formula & space group & case & method & remark & result \\
\hline
Ca3SrO4 & Cmmm & - & MACE-MPA-0 (machine-learned potential) & without LO-TO splitting & highest Γ-point phonon frequency 461 cm⁻¹ \\
MgZr$_{3}$N$_{4}$ & I4/mmm, no. 139 & - & LDA & - & V/N 11.3 Å³/atom \\
Zr$_{3}$AgZn$_{2}$ & P4/mmm, no. 123 & under biaxial strain of -1.6% in the (001) plane & PET-MAD-S 1.6 (machine-learned potential) & - & strain energy 1.194 meV atom⁻¹; average in-plane stress (tensile positive) -0.631 GPa \\
Hf$_{2}$B & R3m, no. 160 & - & SevenNet-l3i5 (machine-learned potential) & - & V/N 16.4 Å³/atom \\
Ga$_{3}$B$_{4}$P$_{7}$ & I$\bar{4}$m2, no. 119 & at 6 gigapascals & GGA-PBEsol & - & V/N 14.2 Å³/atom \\
Ca$_{2}$AuAg & P4/mmm, no. 123 & - & r²SCAN & - & θ$_{D}$ from the mean sound velocity 198.4 K \\
BaSr$_{3}$AsGe$_{3}$ & Pmm2, no. 25 & - & PET-MAD-S 1.6 (machine-learned potential) & - & V/N 29.8 Å³/atom \\
BaMgSe$_{2}$ & P4/mmm, no. 123 & - & r²SCAN & - & V/N 30.1 Å³/atom \\
KNa2Cu3P2 & R-3m & - & r²SCAN & - & V/N 19.4 Å³/atom \\
AgMn$_{2}$GaSe$_{4}$ & I$\bar{4}$2m, no. 121 & - & r²SCAN & not the ground state & E$_{f}$ -0.73 eV per atom \\
MnPt$_{7}$ & Fm$\bar{3}$m, no. 225 & - & HSE & not the ground state & frequency of the lowest Γ-point optical mode (negative values denote imaginary frequencies) 85.26 cm⁻¹ \\
GaAl$_{2}$P$_{2}$As & P3m1, no. 156 & uniaxially strained by -1% along [11$\bar{2}$0] & rSCAN & - & strain energy 0.912 meV atom⁻¹; longitudinal stress in uniaxial tension (+) or compression (−) -1.361 GPa \\